Calculated properties

Compound	Space group	Case	Theory	Remark	Surface energy σ [J/m^2]
L10 iron platinum (110) surface	-	3.8 Å thin film	GGA-PBE	doubtful: it includes the strain energy of another functional's geometry	2.04
L10 MnGa	P4/mmm	(110) surface, 11.5 Å film	GGA-PBE	-	1.38
alpha-MoSi2	I4/mmm	(001) surface, 15.6 Å film	GGA-PBEsol	-	2.62
Sr2HfZrO6	I4/m	(100) surface, 8.6 Å film	MACE-MPA-0 (machine-learned potential)	-	1.13
intermetallic Ag2NiSn (100) surface	Pmn21, orthorhombic	9.1 Å thin film	vdW-DF-C09	doubtful: it includes the strain energy of another functional's geometry	1.24
L12 TiCo3 (111) surface	-	4.1 Å thin film	GGA-PBEsol	doubtful	2.59
CdHgTe2	R3m	(11-20) surface, 9.4 Å film	Stillinger-Weber (force field)	-	0.51
CoNiGeSi3 (11-20) surface	R3m, rhombohedral	5.7 Å thin film	SevenNet-0 (machine-learned potential)	-	0.99
potassium nickel selenide KNi2Se2	I4/mmm, tetragonal	(100) face, 7.8 Å thin film	PET-MAD-S 1.6 (machine-learned potential)	-	0.32
intermetallic Na2AgSn (10-10) surface	P63/mmc, hexagonal	4.2 Å thin film	GGA-PBE	-	0.42
In2AlAsSb2 (11-20) surface	P3m1, trigonal	9.0 Å thin film	GGA-PBE	-	0.40
magnesium cadmium oxide Mg2CdO3	P-3m1, trigonal	(10-10) face, 5.4 Å thin film	GGA-PBE	-	2.01